Simulation summary

PBEsol gives tetragonal Br2Cl4Cs2Po in I4/mmm a hole eff. mass (directional harmonic avg.) of 1.725 m0, a G_Hill of 5.95 GPa, a Hill Young's modulus E_H of 15.04 GPa, a maximum phonon frequency at Γ (simulation cell) of 267.3 1/cm, a formation energy referenced to the Fm-3m phases of Cs2PoBr6 and Cs2PoCl6 of 2.683 meV per atom and a Poisson's ratio (Voigt–Reuss–Hill average) of 0.265.

PBEsol predicts that rhombohedral B2GeMgO6 in R-3 has a hole eff. mass (directional harmonic avg.) of 1.409 m0, a G_Hill of 98.18 GPa, a Hill Young's modulus E_H of 244.0 GPa, a c11 of 387.9 GPa and a c12 of 108.7 GPa.

r²SCAN+D3(BJ) gives monoclinic scandium tantalate in C2/m (remark: doubtful) a hole eff. mass (directional harmonic avg.) of 6.937 m0.

MS-PBEl gives hexagonal C2SiZr in P6_3mc a hole eff. mass (directional harmonic avg.) of 0.277 m0.

optB88-vdW gives rhombohedral Cd3SeTe3Zn in R3m (remark: doubtful: the gap is so narrow that the bands may be inverted) a hole eff. mass (directional harmonic avg.) of 0.111 m0.

r²SCAN+D3(BJ) predicts that HgAlSCl in P3m1 has a hole eff. mass (directional harmonic avg.) of 0.615 m0.

WC predicts that rhombohedral Al4HgSSb4 in R3m has a hole eff. mass (directional harmonic avg.) of 0.168 m0.

HSE06 predicts that rhombohedral CsSbTe2 in R-3m (remark: doubtful) has a hole eff. mass (directional harmonic avg.) of 0.500 m0.